DFT results

With DFT-HSE06, we obtain for InAu₂Ti₃ in P4/mmm, #123 an average volume per atom of 17.7 Å³/atom.

With GW (G0W0@PBEsol), we obtain for SrNaP in P-62m, #189 (constrained to the NaBaP lattice) a theoretical band gap of 1.64 eV.

Calculations on NiLaP in I4₁md, #109 with DFT-r2SCAN yield a lowest optical-branch frequency at the BZ center (negative for an imaginary mode) of 93.23 cm-1.

Calculations on MgBaC₂O₆ in R-3, #148 with HSEsol yield a theoretical minimum direct band gap of 6.273 eV.